Q: What does r2SCAN+rVV10 give for NaTl3Be2Cl8 (space group P-3m1)?
A: The minimum beryllium–chlorine bond distance d_min is 1.97 Å, the minimum sodium–chlorine bond distance d_min is 2.68 Å and the minimum thallium–chlorine bond distance d_min is 2.99 Å.

Q: What does r2SCAN meta-GGA give for Cu2SBr2 (space group C2/m)?
A: The shortest S–S distance is 2.02 Å, the minimum copper–sulfur bond distance d_min is 2.17 Å and the minimum copper–bromine bond distance d_min is 2.42 Å.

Task: estimate the r2SCAN+rVV10 result for YCuBi2 (space group P4/nmm).
Answer: minimum copper–bismuth bond distance d_min 2.74 Å, shortest Bi–Bi distance 3.17 Å and minimum yttrium–copper bond distance d_min 3.22 Å

Task: estimate the r2SCAN+U result for Ca3Cr2Si3O12 (space group Ia-3d).
Answer: minimum silicon–oxygen bond distance d_min 1.64 Å, minimum chromium–oxygen bond distance d_min 2.00 Å and minimum calcium–oxygen bond distance d_min 2.35 Å

Task: estimate the r2SCAN meta-GGA result for Bi2PuO4Te (space group P4/mmm).
Answer: minimum bismuth–oxygen bond distance d_min 2.31 Å, minimum plutonium–oxygen bond distance d_min 2.38 Å and minimum bismuth–tellurium bond distance d_min 3.44 Å

Task: estimate the r2SCAN meta-GGA result for CuAg8In2 (space group C2/m).
Answer: minimum copper–silver bond distance d_min 2.79 Å, shortest Ag–Ag distance 2.80 Å and minimum silver–indium bond distance d_min 2.85 Å

Task: estimate the r2SCAN+rVV10 result for Ba4BiSbAt2 (space group P2/m).
Answer: minimum barium–antimony bond distance d_min 3.43 Å, minimum barium–bismuth bond distance d_min 3.46 Å and minimum barium–astatine bond distance d_min 3.77 Å

Q: What does r2SCAN meta-GGA give for Li6NICl2 (space group C2/m)?
A: The minimum lithium–nitrogen bond distance d_min is 1.92 Å, the minimum lithium–chlorine bond distance d_min is 2.40 Å and the minimum lithium–iodine bond distance d_min is 2.79 Å.

Q: What does r2SCAN meta-GGA give for Ca8CuN2 (space group C2/m)?
A: The minimum calcium–nitrogen bond distance d_min is 2.39 Å and the minimum calcium–copper bond distance d_min is 2.87 Å.

Q: What does r2SCAN meta-GGA give for La3Al3Si2 (space group Cmcm)?
A: The minimum aluminum–silicon bond distance d_min is 2.48 Å, the minimum lanthanum–aluminum bond distance d_min is 3.12 Å and the minimum lanthanum–silicon bond distance d_min is 3.15 Å.

Task: estimate the r2SCAN+rVV10 result for Ba2RhIrGe2 (space group P-4m2).
Answer: minimum iridium–germanium bond distance d_min 2.46 Å, minimum rhodium–germanium bond distance d_min 2.46 Å and minimum barium–germanium bond distance d_min 3.34 Å

Task: estimate the r2SCAN meta-GGA result for YMgAg2 (space group P6_3/mmc).
Answer: minimum magnesium–silver bond distance d_min 2.84 Å and minimum yttrium–silver bond distance d_min 3.02 Å